DFT results

DFT (r2SCAN) run on Al₂SrH₂ in P3̄m1 finished: wavelength (dip in reflectance) = 510 nm, reflectance (dip in reflectance) = 42 %
DFT (r2SCAN) run on Gd2CBr in P63/mmc finished: wavelength (dip in reflectance) = 540 nm, reflectance (dip in reflectance) = 22 %
r2SCAN+rVV10 run on PtAg₂Br₅ in Cmcm finished: wavelength (dip in reflectance) = 420 nm, reflectance (dip in reflectance) = 17 %
DFT (r2SCAN) run on CePdAl in P-62m finished: wavelength (dip in reflectance) = 420 nm, reflectance (dip in reflectance) = 42 %
r2SCAN+rVV10 run on Pd₃CaSr₂Sb₄ in P4̄m2 finished: wavelength (dip in reflectance) = 550 nm, reflectance (dip in reflectance) = 30 %
DFT (r2SCAN) run on Zn₂Pd in Cmcm finished: wavelength (dip in reflectance) = 410 nm, reflectance (dip in reflectance) = 40 %
DFT (r2SCAN) run on Ag₃Mg₂ in I4/mmm finished: wavelength (dip in reflectance) = 450 nm, reflectance (dip in reflectance) = 68 %
DFT (r2SCAN) run on Sm₃Li₄Ge₄ in Immm finished: wavelength (dip in reflectance) = 740 nm, reflectance (dip in reflectance) = 42 %
DFT (r2SCAN) run on Zn₂La in P6/mmm finished: wavelength (dip in reflectance) = 610 nm, reflectance (dip in reflectance) = 59 %
DFT (r2SCAN) run on Ta2Rh5Ga in Pbam finished: wavelength (dip in reflectance) = 670 nm, reflectance (dip in reflectance) = 53 %
DFT (r2SCAN) run on Sr2PtCu3Ge4 in P-4m2 finished: wavelength (dip in reflectance) = 440 nm, reflectance (dip in reflectance) = 30 %
DFT (r2SCAN) run on dhcp Y in P63/mmc finished: wavelength (dip in reflectance) = 460 nm, reflectance (dip in reflectance) = 49 %
DFT (r2SCAN) run on Zn₃AuNi₂Hf₃ in P6̄2m finished: wavelength (dip in reflectance) = 700 nm, reflectance (dip in reflectance) = 48 %
DFT (r2SCAN) run on Ca3Pt4Ga4 in I-43m finished: wavelength (dip in reflectance) = 470 nm, reflectance (dip in reflectance) = 35 %
DFT (r2SCAN) run on Ir₂Mg₂Ba in I4/mmm finished: wavelength (dip in reflectance) = 460 nm, reflectance (dip in reflectance) = 53 %
DFT (r2SCAN) run on Ca₃N₄ in C2/m finished: wavelength (dip in reflectance) = 530 nm, reflectance (dip in reflectance) = 33 %
DFT (r2SCAN) run on RuCo₄Zr₅ in P4/mmm finished: wavelength (dip in reflectance) = 580 nm, reflectance (dip in reflectance) = 46 %
DFT (r2SCAN) run on InNb₂Ti in P4/mmm finished: wavelength (dip in reflectance) = 410 nm, reflectance (dip in reflectance) = 53 %
DFT (r2SCAN) run on SnPd₂SrP in P4/nmm finished: wavelength (dip in reflectance) = 430 nm, reflectance (dip in reflectance) = 18 %
DFT (r2SCAN) run on AlMg₂₂La₆ in Fm3̄m finished: wavelength (dip in reflectance) = 460 nm, reflectance (dip in reflectance) = 59 %
DFT (r2SCAN) run on Pb₂Ti₆O in P3̄m1 finished: wavelength (dip in reflectance) = 410 nm, reflectance (dip in reflectance) = 42 %
DFT (r2SCAN) run on InCe₃C in Pm3̄m finished: wavelength (dip in reflectance) = 440 nm, reflectance (dip in reflectance) = 41 %
DFT (r2SCAN) run on Ir₄TiY₂Si₃ in P4̄m2 finished: wavelength (dip in reflectance) = 500 nm, reflectance (dip in reflectance) = 43 %
DFT (r2SCAN) run on ZnSc₆P₂ in P6̄2m finished: wavelength (dip in reflectance) = 440 nm, reflectance (dip in reflectance) = 32 %
DFT (r2SCAN) run on ZrAs in R3m finished: wavelength (dip in reflectance) = 490 nm, reflectance (dip in reflectance) = 41 %
DFT (r2SCAN) run on ZnCuCa₂ in Amm2 finished: wavelength (dip in reflectance) = 580 nm, reflectance (dip in reflectance) = 65 %
DFT (r2SCAN) run on Zn₉PdRh₂ in P4/mmm finished: wavelength (dip in reflectance) = 430 nm, reflectance (dip in reflectance) = 37 %
DFT (r2SCAN) run on SnGa₄Ag₃Ca₂ in P4̄m2 finished: wavelength (dip in reflectance) = 570 nm, reflectance (dip in reflectance) = 51 %
DFT (r2SCAN) run on CuNiY₂C in P4/mmm finished: wavelength (dip in reflectance) = 590 nm, reflectance (dip in reflectance) = 45 %
DFT (r2SCAN) run on Fe₃Ta₂Si in P6₃/mmc finished: wavelength (dip in reflectance) = 550 nm, reflectance (dip in reflectance) = 53 %
DFT (r2SCAN) run on Sc₃CaSe₄ in P4/mmm finished: wavelength (dip in reflectance) = 520 nm, reflectance (dip in reflectance) = 4 %
DFT (r2SCAN) run on Al₄GaAu₂La in P4/nmm finished: wavelength (dip in reflectance) = 690 nm, reflectance (dip in reflectance) = 46 %